Computed values

| crystal | space group | case | method | result |
|---|---|---|---|---|
| Th2RuB10 | Pbam | 99Ru Mössbauer spectrum | DFT (r2SCAN) | ruthenium isomer shift referenced to metallic ruthenium -0.05 mm/s; Mössbauer quadrupole coupling of ruthenium -0.15 mm/s; principal component of the electric field gradient at the ruthenium site -1.88 ×10²¹ V/m²; EFG asymmetry parameter η at the Ru site 0.20 |
| FeRu2Ir9 | P4/mmm, No. 123 | Ru-99 Mossbauer data | DFT (r2SCAN) | ruthenium isomer shift referenced to metallic ruthenium -0.18 mm/s; Mössbauer quadrupole coupling of ruthenium -0.05 mm/s |
| Ru2Rh4Pd | R-3m, No. 166 | Ru-99 Mossbauer data | DFT (r2SCAN) | ruthenium isomer shift referenced to metallic ruthenium 0.00 mm/s; Mössbauer quadrupole coupling of ruthenium 0.12 mm/s; principal component of the electric field gradient at the ruthenium site 1.55 ×10²¹ V/m²; EFG asymmetry parameter η at the Ru site 0.00 |
| RuRhZnSi | F-43m, No. 216 | Ru-99 Mossbauer data | DFT (r2SCAN) | ruthenium isomer shift referenced to metallic ruthenium -0.56 mm/s; Mössbauer quadrupole coupling of ruthenium 0.00 mm/s |